Simulation summary

PtCoO2 (R-3m), Cl substituting for O, 1 in 14; HSE06; electronic DOS in a window of about ±0.4 eV centered on the Fermi energy: 0.271 states/eV per atom
WFe2Ni (No. 119); PBEsol; a: 3.612 Å; c-axis length: 7.125 Å
Pt4SSe5Te2 (P1), neutral Pt vacancy (site 1 of 4), 24-atom cell; LDA (VWN); electronic DOS in a window of about ±0.4 eV centered on the Fermi energy: 0.342 states/eV per atom
NiSe2O5 (C2/c), Ga substituting for Ni, 1 in 4; r2SCAN+rVV10; theoretical widest band gap in the vicinity of the Fermi level: 2.043 eV; theoretical E_gap (HOMO-LUMO): 0.086 eV